DFT (PBEsol) run on InGa2AlO6 [Cm], +1.5% biaxial strain in the (001) plane, other dimensions held finished: average nearest-neighbor distance = 1.868 Å, distance from indium to the closest atom in its first coordination shell = 2.098 Å, longest In bond length in the first coordination shell = 2.229 Å
DFT (PBE) run on CrHfC2 [R-3m], at the lattice parameters of CrNbC2 finished: average nearest-neighbor distance = 2.124 Å, average Hf-site bond length (6 nearest neighbors) = 2.238 Å
DFT (PBEsol) run on cubic lithium bismuthide, +2.4% biaxial strain in (001), no Poisson relaxation finished: average nearest-neighbor distance = 2.924 Å, distance from lithium to the closest atom in its first coordination shell = 2.924 Å, longest Li bond length in the first coordination shell = 2.924 Å
DFT (PBEsol) run on Al3Ni2 [R-3m], +3% biaxial strain in the (11-20) plane, other dimensions held finished: average nearest-neighbor distance = 2.502 Å, distance from aluminum to the closest atom in its first coordination shell = 2.441 Å, longest Al bond length in the first coordination shell = 2.966 Å
DFT (PBEsol) run on ordered Hf0.5Zr0.5SeTe0.75S0.25, 2D slab, uniaxial Δa/a0 = +2% at fixed transverse dimensions, with a the shortest lattice vector finished: average nearest-neighbor distance = 2.665 Å, thickness between the outermost atoms = 3.403 Å, distance from hafnium to the closest atom in its first coordination shell = 2.518 Å, longest Hf bond length in the first coordination shell = 2.909 Å
r2SCAN meta-GGA run on spinel zinc rhodium oxide, at the lattice parameters of MnRh2O4 finished: average nearest-neighbor distance = 2.037 Å, average Zn-site bond length (4 nearest neighbors) = 2.025 Å
r2SCAN meta-GGA run on Mg7ZnO8 [P2/m], +2.4% shear strain between [100] and [010] finished: average nearest-neighbor distance = 2.085 Å, distance from zinc to the closest atom in its first coordination shell = 2.113 Å, longest Zn bond length in the first coordination shell = 2.151 Å
r2SCAN meta-GGA run on Ti3Mo3C2N4 [P-3m1], +2.4% shear strain between [11-20] and [1-100] finished: average nearest-neighbor distance = 2.155 Å, distance from nitrogen to the closest atom in its first coordination shell = 2.160 Å, longest N bond length in the first coordination shell = 2.206 Å
rev-vdW-DF2 run on Zr3Se4Te2, 2D slab, at the lattice parameters of Pt3Se4Te2 finished: average nearest-neighbor distance = 2.747 Å, thickness between the outermost atoms = 16.06 Å, average Zr-site bond length (6 nearest neighbors) = 2.774 Å
DFT (PBEsol) run on As3In2GaSe6Te3, 2D slab, at the lattice parameters of Sb3In2GaSe6Te3 finished: average nearest-neighbor distance = 2.705 Å, thickness between the outermost atoms = 6.204 Å, average As-site bond length (6 nearest neighbors) = 2.808 Å
DFT (PBE) run on HgSnS2, 2D slab finished: average nearest-neighbor distance = 2.583 Å, thickness between the outermost atoms = 4.900 Å, a = 4.151 Å, average Hg-site bond length (3 nearest neighbors) = 2.479 Å
DFT (PBE) run on HfO2 (hafnium oxide) [P42/mnm], at the lattice parameters of RuO2 finished: average nearest-neighbor distance = 1.951 Å, average Hf-site bond length (6 nearest neighbors) = 1.982 Å
DFT (PBEsol) run on CoAg [P63/mmc], at the lattice parameters of CoPd finished: average nearest-neighbor distance = 2.599 Å, average Ag-site bond length (12 nearest neighbors) = 2.623 Å
DFT (PBEsol) run on ordered Mg0.5Zn0.5O [I41/amd], +1% strain along [100], no Poisson relaxation finished: average nearest-neighbor distance = 2.103 Å, distance from zinc to the closest atom in its first coordination shell = 2.118 Å, longest Zn bond length in the first coordination shell = 2.161 Å
r2SCAN meta-GGA run on RuNb3O8 [Immm], on the lattice of HfNb3O8 finished: average nearest-neighbor distance = 2.028 Å, average Ru-site bond length (6 nearest neighbors) = 2.107 Å
r2SCAN meta-GGA run on V5B2Si [I4/mcm], +2.4% strain along [100], no Poisson relaxation finished: average nearest-neighbor distance = 2.184 Å, distance from silicon to the closest atom in its first coordination shell = 2.469 Å, longest Si bond length in the first coordination shell = 2.677 Å
DFT (PBE) run on ordered Sn0.2Si0.8C [R3m], +1.6% strain along [0001], no Poisson relaxation finished: average nearest-neighbor distance = 1.930 Å, distance from silicon to the closest atom in its first coordination shell = 1.876 Å, longest Si bond length in the first coordination shell = 1.950 Å
DFT (PBEsol) run on MoTe2 (molybdenum ditelluride), 2D slab, biaxial strain ε∥ = -1.6% finished: average nearest-neighbor distance = 2.703 Å, thickness between the outermost atoms = 4.139 Å, distance from molybdenum to the closest atom in its first coordination shell = 2.670 Å, longest Mo bond length in the first coordination shell = 2.823 Å
DFT (PBE) run on Cd7S3Se2Te2 [Imm2], +1% biaxial strain in the (010) plane, other dimensions held finished: average nearest-neighbor distance = 2.655 Å, distance from sulfur to the closest atom in its first coordination shell = 2.586 Å, longest S bond length in the first coordination shell = 2.642 Å
DFT (PBEsol) run on ordered Si3.5Ge1.5C2 [Imm2], +3% biaxial strain in (001), no Poisson relaxation finished: average nearest-neighbor distance = 2.057 Å, distance from germanium to the closest atom in its first coordination shell = 2.324 Å, longest Ge bond length in the first coordination shell = 2.378 Å
DFT (PBEsol) run on InGaSb2 [P3m1], -4.5% uniaxial strain along [0001], other dimensions held finished: average nearest-neighbor distance = 2.652 Å, distance from antimony to the closest atom in its first coordination shell = 2.599 Å, longest Sb bond length in the first coordination shell = 2.753 Å
DFT (PBE) run on SnZnSe2 [P4/mmm], at the lattice parameters of SnZnTe2 finished: average nearest-neighbor distance = 3.234 Å, average Se-site bond length (14 nearest neighbors) = 3.472 Å
DFT (PBEsol) run on MoGeSi [P4/mmm], +1.5% biaxial strain in (001), no Poisson relaxation finished: average nearest-neighbor distance = 2.628 Å, distance from silicon to the closest atom in its first coordination shell = 2.554 Å, longest Si bond length in the first coordination shell = 2.723 Å
DFT (PBEsol) run on Ga4Al2N3P3 [P3m1], +2% biaxial strain in (0001), no Poisson relaxation finished: average nearest-neighbor distance = 2.081 Å, distance from aluminum to the closest atom in its first coordination shell = 1.891 Å, longest Al bond length in the first coordination shell = 2.102 Å
DFT (PBEsol) run on Sb2O3 [Pccn], +1% biaxial strain in the (010) plane, other dimensions held finished: average nearest-neighbor distance = 2.023 Å, distance from antimony to the closest atom in its first coordination shell = 2.014 Å, longest Sb bond length in the first coordination shell = 2.060 Å
DFT (PBEsol) run on cubic perovskite barium stannate, +1% strain along [111], no Poisson relaxation finished: average nearest-neighbor distance = 2.240 Å, distance from barium to the closest atom in its first coordination shell = 2.919 Å, longest Ba bond length in the first coordination shell = 2.938 Å
DFT (PBEsol) run on ordered In0.8Ga0.2Sb [Imm2], +1.2% shear deformation between [010] and [100] finished: average nearest-neighbor distance = 2.754 Å, distance from gallium to the closest atom in its first coordination shell = 2.656 Å, longest Ga bond length in the first coordination shell = 2.703 Å
DFT (PBEsol) run on Fe2P [Fm-3m], on the lattice of Ir2P finished: average nearest-neighbor distance = 2.399 Å, average Fe-site bond length (4 nearest neighbors) = 2.399 Å
DFT (PBEsol) run on CaIn2SiGe [I4mm], at the lattice parameters of EuIn2SiGe finished: average nearest-neighbor distance = 2.751 Å, average Ca-site bond length (8 nearest neighbors) = 3.283 Å
rev-vdW-DF2 run on Cd4SnSeTe4 [P4mm], at the lattice parameters of Pb4SnSeTe4 finished: average nearest-neighbor distance = 2.928 Å, average Cd-site bond length (4 nearest neighbors) = 2.967 Å
DFT (PBEsol) run on YTiO3 [Pm-3m], at the lattice parameters of YAlO3 finished: average nearest-neighbor distance = 1.991 Å, average Ti-site bond length (6 nearest neighbors) = 1.838 Å
DFT (PBEsol) run on MoCoSi [F-43m], -3% biaxial strain in (001), no Poisson relaxation finished: average nearest-neighbor distance = 2.330 Å, distance from cobalt to the closest atom in its first coordination shell = 2.330 Å, longest Co bond length in the first coordination shell = 2.330 Å